[rev-vdW-DF2] Ti3CoIr2Al6 in No. 65, under 5 GPa pressure: calculated band-gap energy = 0.00 eV
[DFT-HSE06] tetragonal cuprous mercuric iodide: highest zone-center phonon frequency of the computed cell = 126.1 cm⁻¹